Simulation summary

Calculations on Si–Ge bond cleavage in Si(OH)3-Ge(SiH3)3 (a cluster model of SiGe) by OH⁻ in aqueous solution (3 extra explicit H2O, [etchant] = 1 M, associative pathway) with r²SCAN-D4/SMD//B3LYP-D4 (remark: this method missed its lab check; the change with temperature is unreliable; ωB97M-V's barriers for Ge and SiGe are far above those from measured etch rates) yield a per-bond log10 TST rate (rate in s⁻¹) for 1 M etchant at T = 80 °C of 3.9.
Calculations on aqueous-phase scission of the tin–oxygen bond in Sn(OH)3-OSn(OH)3 (a molecular model for SnO2) by H3PO4 (etchant at 1 mol/L, no additional explicit waters, path with prior binding of the new group to the metal) with LC-ωPBE-D3(BJ)/SMD//B3LYP-D4 (remark: this method missed its lab check; the change with temperature is unreliable; the metal has fewer neighbors than in many solids, so may react far more easily than its film; the metal may hold too few waters; ωB97M-V's barriers on metals are below measured ones; forms with a further bridge, which can be much lower, were left out) yield a per-bond log10 TST rate (rate in s⁻¹) for 1 M etchant at T = 80 °C of 5.7 and a per-bond log10 TST rate (rate in s⁻¹) for 1 M etchant at T = 160 °C of 7.0.
With r²SCAN-D4/SMD//B3LYP-D4, we obtain for Ge–Ge bond scission by OH⁻ in water for the germanium model cluster Ge(OH)2F–GeH3 (3 extra explicit H2O, [etchant] = 1 M, associative pathway) (remark: this method missed its lab check; the change with temperature is unreliable; ωB97M-V's barriers for Ge and SiGe are far above those from measured etch rates) a per-bond log10 TST rate (rate in s⁻¹) for 1 M etchant at T = 80 °C of -0.2.
With ωB97M-V/C-PCM//B3LYP-D4, we obtain for the oxidation of the SiGe model compound GeH2(SiH3)–H at the Ge–H bond with ClO⁻ in aqueous solution (one-step oxidation, [etchant] = 1 M, 3 extra explicit H2O) (remark: this method missed its lab check; the change with temperature is unreliable; B3LYP-D4 and ωB97M-V disagree, so the saddle may be misplaced; only the oxidant's O transfer was searched, and its Cl transfer may be much faster; ωB97M-V's barriers for Ge and SiGe are far above those from measured etch rates) a per-bond log10 TST rate (rate in s⁻¹) for 1 M etchant at T = 80 °C of -8.4.
Calculations on aqueous-phase scission of the gallium–nitrogen bond in GaCl2(H2O)-NH2 (a molecular model for GaN) by H3PO4 (3 additional explicit waters, etchant concentration 1 mol/L, via initial coordination of the entering group to the metal) with r²SCAN-D4/SMD//B3LYP-D4 (remark: this method missed its lab check; the change with temperature is unreliable; the metal has fewer neighbors than in many solids, so may react far more easily than its film; the metal may hold too few waters; ωB97M-V's barriers on metals are below measured ones) yield a per-bond log10 TST rate (rate in s⁻¹) for 1 M etchant at T = 80 °C of 6.2 and a per-bond log10 TST rate (rate in s⁻¹) for 1 M etchant at T = 160 °C of 6.0.
With ωB97M-V/SMD//B3LYP-D4, we obtain for the aqueous cleavage of the Si-O bond of Si(OSiH3)2F-OSiH3 (a cluster model of SiO2) by water (helped by H3PO4) (3 further explicit waters, etchant at 1 mol/L, associative path) (remark: this method missed its lab check; the change with temperature is unreliable) a per-bond log10 TST rate (rate in s⁻¹) for 1 M etchant at T = 80 °C of 1.8 and a per-bond log10 TST rate (rate in s⁻¹) for 1 M etchant at T = 160 °C of 1.6.
Calculations on aqueous-phase scission of the tantalum–oxygen bond in TaO(OH)2-OTaO(OH)2 (a molecular model for Ta2O5) by HF (4 additional explicit waters, etchant concentration 1 mol/L, via initial coordination of the entering group to the metal) with r²SCAN-D4/SMD//B3LYP-D4 (remark: this method missed its lab check; the change with temperature is unreliable; the vibrations don't confirm a saddle; the metal has fewer neighbors than in many solids, so may react far more easily than its film; the metal may hold too few waters; ωB97M-V's barriers on metals are below measured ones; forms with a further bridge, which can be much lower, were left out) yield a per-bond log10 TST rate (rate in s⁻¹) for 1 M etchant at T = 80 °C of 3.4.
Calculations on Si–O bond cleavage in Si(OH)3-OSi(OH)2F (a cluster model of SiO2) by HF together with H3O⁺ in aqueous solution (1 M pre-complexed etchant, +3 explicit H2O, associative route) with ωB97M-V/C-PCM//B3LYP-D4 (remark: this method missed its lab check; the change with temperature is unreliable; a lower path may exist) yield a log10 of the Eyring rate constant per bond (s⁻¹) at 80 °C and 1 M preassociated etchant of 1.3.
With r²SCAN-D4/SMD//B3LYP-D4, we obtain for the aqueous cleavage of the Ta-N bond of TaO(OH)2-NHTaO(OH)2 (a cluster model of the oxidised surface of a nitride of Ta) by HCl (3 further explicit waters, etchant at 1 mol/L, its parts already together, a path on which the metal first binds the new group) (remark: this method missed its lab check; the change with temperature is unreliable; the metal has fewer neighbors than in many solids, so may react far more easily than its film; the metal may hold too few waters; ωB97M-V's barriers on metals are below measured ones; forms with a further bridge, which can be much lower, were left out) a log10 of the Eyring rate constant per bond (s⁻¹) at 80 °C and 1 M preassociated etchant of 5.9.
Calculations on Al–O bond cleavage in AlCl2(H2O)-OAl(OH)2(H2O) (a cluster model of Al2O3) by OH⁻ in aqueous solution (with 3 extra water molecules treated explicitly, 1 mol L⁻¹ etchant, via hydrolysis) with LC-ωPBE-D3(BJ)/SMD//B3LYP-D4 (remark: this method missed its lab check; the change with temperature is unreliable; the metal has fewer neighbors than in many solids, so may react far more easily than its film; the metal may hold too few waters; ωB97M-V's barriers on metals are below measured ones; forms with a further bridge, which can be much lower, were left out) yield a per-bond log10 TST rate (rate in s⁻¹) for 1 M etchant at T = 80 °C of 9.3.
With ωB97M-V/C-PCM//B3LYP-D4, we obtain for HF2⁻ + NH4⁺ cleavage of the B-O bond, borosilicate glass cluster model B(OH)F-OSi(OH)3, in water (1 M pre-complexed etchant, +3 explicit H2O, associative route) (remark: this method missed its lab check; the change with temperature is unreliable; rough, as its top isn't a saddle) a log10 of the Eyring rate constant per bond (s⁻¹) at 80 °C and 1 M preassociated etchant of 5.4.
Calculations on aqueous germanium–germanium bond oxidation in the GeH2(GeH3)–GeH3 cluster model of Ge with peracetic acid as the oxidant (one-step oxidation, [etchant] = 1 M, 3 extra explicit H2O) with LC-ωPBE-D3(BJ)/SMD//B3LYP-D4 (remark: this method missed its lab check; ωB97M-V's barriers for Ge and SiGe are far above those from measured etch rates) yield a per-bond log10 TST rate (rate in s⁻¹) for 1 M etchant at T = 25 °C of -17.4.